Calculated properties

## polar orthorhombic (Pca21) Hf0.5Zr0.5O2 with Pr on 6.25% of the cation sites and compensating vacancies on 1.56% of the O sites, stress-free, one quasi-random Hf15Zr15Pr2O63 cell, uniform polarization reversal with oxygen crossing the cation planes, through Pbcm
r2SCAN+rVV10 results
remark: not checked against measurements
ΔEsw (switching barrier): 136.6 meV per formula unit
end-point energy difference of the switching path (final minus initial) at fixed dopant arrangement: 5.2 meV per formula unit
Ps along c (ΔP/2): 65.3 μC cm⁻²

## polar orthorhombic (Pca21) ZrO2 with Be on 3.12% of the cation sites and compensating vacancies on 1.56% of the O sites, (001) film at -2% biaxial strain, one quasi-random Zr31BeO63 cell, uniform polarization reversal with oxygen crossing the cation planes, through Pbcm
r2SCAN+rVV10 results
remark: not checked against measurements
ΔEsw (switching barrier): 120.9 meV per formula unit
end-point energy difference of the switching path (final minus initial) at fixed dopant arrangement: 11.1 meV per formula unit
Ps along c (ΔP/2): 68.6 μC cm⁻²

## polar orthorhombic ZrO2 (space group Pca2_1) with 3.12% of the cations replaced by Sr and 6.25% by Nb, stress-free, one quasi-random Zr29Nb2SrO64 cell, uniform polarization reversal with oxygen crossing the cation planes, through Pbcm
HSE06 on r2SCAN+rVV10 geometries results
remark: not checked against measurements
ΔEsw (switching barrier): 151.7 meV per formula unit

## polar orthorhombic ZrO2 (space group Pca2_1) with 3.12% of the cations replaced by Sr and 3.12% by W, stress-free, one quasi-random Zr30SrWO64 cell, uniform polarization reversal with the polar and spacer layers swapping roles
r2SCAN results
remark: not checked against measurements
ΔEsw (switching barrier): 27.2 meV per formula unit
end-point energy difference of the switching path (final minus initial) at fixed dopant arrangement: 0.8 meV per formula unit
Ps along c (ΔP/2): 49.4 μC cm⁻²

## (Mg, Zr)-codoped w-AlN with Mg on 8.33% and Zr on 8.33% of cation sites, (0001) film at -1% biaxial strain, one quasi-random Al40Mg4Zr4N48 cell, uniform polarization reversal through the layered hexagonal structure
PBEsol results
remark: not checked against measurements
ΔEsw (switching barrier): 359.0 meV per formula unit
end-point energy difference of the switching path (final minus initial) at fixed dopant arrangement: 4.8 meV per formula unit
Ps along c (ΔP/2): 128.2 μC cm⁻²

## wurtzite GaN with Mg on 8.33% of the cation sites and Si on 8.33% of the cation sites, (0001) film at 0% biaxial strain, one quasi-random Ga40Mg4Si4N48 cell, uniform polarization reversal through the layered hexagonal structure
r2SCAN+rVV10 results
remark: not checked against measurements
ΔEsw (switching barrier): 543.8 meV per formula unit
end-point energy difference of the switching path (final minus initial) at fixed dopant arrangement: 2.2 meV per formula unit
Ps along c (ΔP/2): 134.9 μC cm⁻²

## polar o-ZrO2 with 3.12% of the cations replaced by Zn and 1.56% of the O sites left vacant as compensation, (111) film at -2% biaxial strain, one quasi-random Zr31ZnO63 cell, uniform polarization reversal with oxygen crossing the cation planes, through Pbcm
r2SCAN+rVV10 results
remark: not checked against measurements
ΔEsw (switching barrier): 108.7 meV per formula unit
end-point energy difference of the switching path (final minus initial) at fixed dopant arrangement: -0.2 meV per formula unit
Ps along c (ΔP/2): 63.8 μC cm⁻²
Ps along the film normal: 38.1 μC cm⁻²

## polar o-Hf0.5Zr0.5O2 with 3.12% of the cations replaced by Zn and 1.56% of the O sites left vacant as compensation, (001) film at +2% biaxial strain, one quasi-random Zr16Hf15ZnO63 cell, uniform polarization reversal with the polar and spacer layers swapping roles
LDA results
remark: not checked against measurements
ΔEsw (switching barrier): 23.9 meV per formula unit
end-point energy difference of the switching path (final minus initial) at fixed dopant arrangement: 12.8 meV per formula unit
Ps along c (ΔP/2): 46.7 μC cm⁻²

## polar o-Hf0.25Zr0.75O2 with 6.25% of the cations replaced by La and 1.56% of the O sites left vacant as compensation, stress-free, one quasi-random Zr23Hf7La2O63 cell, lowest unconstrained path found for polarization reversal in 32 formula units
LDA results
remark: not checked against measurements
ΔEsw (switching barrier): 28.7 meV per formula unit

## polar orthorhombic (Pca21) Hf0.5Zr0.5O2 with Lu on 6.25% of the cation sites and compensating vacancies on 1.56% of the O sites, (111) film at +2% biaxial strain, one quasi-random Hf15Zr15Lu2O63 cell, uniform polarization reversal with the polar and spacer layers swapping roles
PBEsol results
remark: not checked against measurements
ΔEsw (switching barrier): 28.2 meV per formula unit
end-point energy difference of the switching path (final minus initial) at fixed dopant arrangement: 6.6 meV per formula unit
Ps along c (ΔP/2): 44.1 μC cm⁻²

## polar orthorhombic (Pca21) HfO2 with Ag on 6.25% of the cation sites and compensating vacancies on 4.69% of the O sites, stress-free, one quasi-random Hf30Ag2O61 cell, uniform polarization reversal with oxygen crossing the cation planes, through Pbcm
r2SCAN results
remark: not checked against measurements
ΔEsw (switching barrier): 187.1 meV per formula unit
end-point energy difference of the switching path (final minus initial) at fixed dopant arrangement: 21.2 meV per formula unit
Ps along c (ΔP/2): 65.5 μC cm⁻²

## La/F co-substituted polar orthorhombic ZrO2, La at 6.25% of the cation sublattice and F at 3.12% of the anion sublattice, stress-free, one quasi-random Zr30La2O62F2 cell, lowest unconstrained path found for polarization reversal in 32 formula units
HSE06 on r2SCAN+rVV10 geometries results
remark: not checked against measurements; its saddle is one of uniform reversal
ΔEsw (switching barrier): 34.5 meV per formula unit

## polar o-Hf0.5Zr0.5O2 with 3.12% of the cations replaced by Sr and 1.56% of the O sites left vacant as compensation, (111) film at -1% biaxial strain, one quasi-random Zr16Hf15SrO63 cell, uniform polarization reversal with oxygen crossing the cation planes, through Pbcm
LDA results
remark: not checked against measurements
ΔEsw (switching barrier): 140.2 meV per formula unit
end-point energy difference of the switching path (final minus initial) at fixed dopant arrangement: 0.0 meV per formula unit
Ps along c (ΔP/2): 64.0 μC cm⁻²

## polar o-HfO2 with 3.12% of the cations replaced by Be and 1.56% of the O sites left vacant as compensation, (001) film at -2% biaxial strain, one quasi-random Hf31BeO63 cell, uniform polarization reversal through the tetragonal structure
PBEsol results
remark: not checked against measurements; the tetragonal structure is distorted
ΔEsw (switching barrier): 52.9 meV per formula unit
end-point energy difference of the switching path (final minus initial) at fixed dopant arrangement: 3.9 meV per formula unit
Ps along c (ΔP/2): 55.9 μC cm⁻²

## polar orthorhombic ZrO2 (space group Pca2_1) with 12.5% of the cations replaced by Sc and 6.25% by W, stress-free, one quasi-random Zr26Sc4W2O64 cell, uniform polarization reversal through the tetragonal structure
r2SCAN results
remark: not checked against measurements
ΔEsw (switching barrier): 19.5 meV per formula unit
end-point energy difference of the switching path (final minus initial) at fixed dopant arrangement: 0.6 meV per formula unit
Ps along c (ΔP/2): 47.3 μC cm⁻²

## polar orthorhombic HfO2 (space group Pca2_1) with 6.25% of the cations replaced by Si and 6.25% by Sn, stress-free, one quasi-random Hf28Si2Sn2O64 cell, uniform polarization reversal through the tetragonal structure
r2SCAN+rVV10 results
remark: not checked against measurements; the polar phase is strongly distorted; the path passes a structure below both polar states; the tetragonal structure is distorted
ΔEsw (switching barrier): 20.6 meV per formula unit